La3SiBr3 (No. 214) by r²SCAN+rVV10 -> reflectance (450 nm) 22 %, reflectance (550 nm) 20 %, reflectance (633 nm) 17 %, reflectance (650 nm) 17 %
Pd2FeSc3 (No. 123) by r²SCAN -> reflectance (450 nm) 40 %, reflectance (550 nm) 46 %, reflectance (633 nm) 55 %, reflectance (650 nm) 58 %
Re3Ba5O15F (No. 185) by r²SCAN -> electrons per atom (filled shells, F 2p) 5.8, band centre from the valence band top (filled shells, F 2p) -1.99 eV
Ga4Ag3Mg2 (No. 12) by r²SCAN -> electrons per atom (filled shells, Ag 4d) 9.8, band centre from the Fermi level (filled shells, Ag 4d) -5.52 eV, electrons per atom (filled shells, Ga 4s) 1.4, band centre from the Fermi level (filled shells, Ga 4s) -6.17 eV, electrons per atom (filled shells, Ga 4p) 2.6, band centre from the Fermi level (filled shells, Ga 4p) -3.59 eV
SnIn2I2Br2 (No. 12) by r²SCAN + SOC -> valence spin splitting 0.00 meV, valence spin splitting coefficient α 0.00 eV Å, conduction spin splitting 0.00 meV, conduction spin splitting coefficient α 0.00 eV Å
SnRh3CaGe (No. 187) by r²SCAN -> states at the Fermi level per eV per atom of its element (Ca 3d) 0.12, states at the Fermi level per eV per atom of its element (Rh 4d) 0.46, states at the Fermi level per eV per atom of its element (Sn 5s) 0.033, states at the Fermi level per eV per atom of its element (Sn 5p) 0.29, states at the Fermi level per eV per atom of its element (Ge 4s) 0.038, states at the Fermi level per eV per atom of its element (Ge 4p) 0.29
Y4Au5In (P4/mmm) by r²SCAN -> states at the Fermi level per eV per atom of its element (Y 4d) 0.71, states at the Fermi level per eV per atom of its element (Au 5d) 0.088, states at the Fermi level per eV per atom of its element (In 5s) 0.094, states at the Fermi level per eV per atom of its element (In 5p) 0.61
Mn4MoV5 (No. 123) by r²SCAN -> electrons per atom (filled shells, V 3d) 3.9, band centre from the Fermi level (filled shells, V 3d) -1.89 eV, electrons per atom (filled shells, Mo 4d) 5.4, band centre from the Fermi level (filled shells, Mo 4d) -2.43 eV, electrons per atom (filled shells, Mn 3d) 5.8, band centre from the Fermi level (filled shells, Mn 3d) -2.44 eV
CuHf2As4 (No. 115) by r²SCAN -> volume 18.2 Å³ per atom
AuPt2Zr (No. 139) by r²SCAN -> nearest neighbours (Pt–Au) 2.88 Å, nearest neighbours (Zr–Pt) 2.88 Å
wurtzite-stannite CZGS (No. 31) by r²SCAN -> gap slope with pressure 52.7 meV/GPa, computed gap slope with log volume -4.33 eV, computed least direct gap slope with log volume -4.33 eV, hydrostatic bulk modulus 82.1 GPa
Cr2O5 (dichromium pentoxide) (No. 2) by r²SCAN+U+rVV10 -> largest spin moment within a sphere 0.75 μB
GaZn2LiSe4 (No. 121) by r²SCAN -> formation energy -0.95 eV per atom
Al3RhY10 (No. 194) by r²SCAN -> electrons per atom (filled shells, Y 4d) 2.0, band centre from the Fermi level (filled shells, Y 4d) -1.34 eV, electrons per atom (filled shells, Rh 4d) 8.4, band centre from the Fermi level (filled shells, Rh 4d) -2.95 eV, electrons per atom (filled shells, Al 3p) 2.4, band centre from the Fermi level (filled shells, Al 3p) -1.85 eV
Zn5Pt6Pd (No. 71) by r²SCAN -> states at the Fermi level per eV per atom of its element (Pd 4d) 0.55, states at the Fermi level per eV per atom of its element (Pt 5d) 0.30, states at the Fermi level per eV per atom of its element (Zn 3d) 0.010
Fr2MgFeC6N6 (No. 225) by r²SCAN -> electrons per atom (filled shells, Fe 3d) 6.8, band centre from the valence band top (filled shells, Fe 3d) -1.42 eV, electrons per atom (filled shells, C 2p) 2.5, band centre from the valence band top (filled shells, C 2p) -3.93 eV, electrons per atom (filled shells, N 2p) 3.8, band centre from the valence band top (filled shells, N 2p) -3.64 eV
C18H22CoN4O16 (No. 2) by r²SCAN+rVV10 -> field gradient Vzz (Co) 10.1 ×10²¹ V/m², field gradient's asymmetry (Co) 0.96, quadrupole coupling size (Co) 102 MHz, highest NQR line (Co) 19.7 MHz
Cs4Sb2O5 (Cm) by r²SCAN+rVV10 -> mean Bader basin volume (Cs) 35.4 Å³, mean Bader basin volume (Sb) 28.9 Å³, mean Bader basin volume (O) 18.1 Å³
Zn2Ba2Sb2O (No. 194) by r²SCAN+rVV10 -> mean electron effective mass 0.28 electron masses
C8H6ClNO2 (P212121) by r²SCAN+rVV10 -> nearest neighbours (H–N) 1.03 Å, nearest neighbours (C–H) 1.08 Å, nearest neighbours (C–O) 1.24 Å, nearest neighbours (C–C) 1.39 Å, nearest neighbours (C–Cl) 1.74 Å
Fr3VCl6·4H2O (Immm) by r²SCAN+U -> computed least direct gap 2.00 eV, computed band gap with spin-orbit coupling 1.98 eV
Ra2SbCl (R-3m) by r²SCAN+rVV10 -> hole mass (in the ab plane) 2.2 m_e, hole mass (along c) 7.3 m_e
Sr2ZnInN (P21/m) by r²SCAN+rVV10 -> elastic constant (C44) 18.7 GPa, elastic constant (C55) 16.2 GPa, elastic constant (C66) 22.7 GPa, elastic constant (C15) -2.4 GPa, elastic constant (C25) -1.6 GPa, elastic constant (C35) 9.5 GPa
NaP7 (No. 142) by r²SCAN -> gap slope with pressure -20.8 meV/GPa, computed gap slope with log volume 0.38 eV, computed least direct gap slope with log volume 0.29 eV, hydrostatic bulk modulus 18.1 GPa